Simulation summary

With rev-vdW-DF2, we obtain for the elementary step HI* + Br* ⟶ HBr* + I* on Br-precovered Mo(110) at 6.2 Br per nm² (cell cross-section 1.12 nm^2) (remark: not checked against measurements) a reaction energy with each species adsorbed separately of 0.01 eV.
With ωB97M-V//r²SCAN+rVV10, we obtain for the reaction O-H* + O-AlCl2* → (O)2AlCl* + HCl (later ligand exchange; following O-H* + AlCl3 → O-AlCl2* + HCl; the grafted Al is bonded to one O and one OH of the surface) on low-cristobalite SiO₂(101) with 4.9 single silanol groups per square nanometre (periodic surface cell, 1.63 nm²) (remark: not checked against measurements) a ΔE_rxn (separated products) of 1.43 eV, a reaction energy to infinitely separated products (best site among those sampled) of 1.32 eV, a ΔE(ads. products), pre-desorption reaction energy of 1.22 eV and a desorption energy E_des (gaseous product) of 0.21 eV.